First-principles data

Q: What does MACE-MPA-0 (machine-learned potential) give for HfO$_2$ (hafnia) (Pa$\bar{3}$) (remark: without LO-TO splitting)?
A: The top optical phonon is 679 cm-1.
Experimentally, HfO2 (monoclinic, P21/c) has a highest zone-centre phonon of 774 cm⁻¹ (highest Raman-active mode, Raman spectroscopy).

Q: What does MACE-MPA-0+D3(BJ) (machine-learned potential) give for SbTaO4 (Pnc2)?
A: The highest zone-centre vibration of the computed cell is 790.4 cm⁻¹.

Q: What does PBEsol on HSE06 bands+SOC give for Mg$_2$SeTe (P3m1)?
A: The electron mobility at 300 K (mean over directions) is 291.4 cm²/(V s), the electron mobility at 300 K (in the basal plane) is 290.0 cm²/(V s), the electron mobility at 300 K (along c) is 294.1 cm²/(V s), the hole mobility at 300 K (mean over directions) is 34.06 cm²/(V s), the hole mobility at 300 K (in the basal plane) is 49.56 cm²/(V s) and the hole mobility at 300 K (along c) is 3.071 cm²/(V s).

Q: What does HSE06 give for NaCdSb (P6$_3$/mmc)?
A: The density is 4.964 g/cm³, the mean distance to the nearest neighbour is 3.017 Å, the lattice constant a is 4.797 Å and the mean distance from the Na site to its 12 nearest neighbours is 3.511 Å.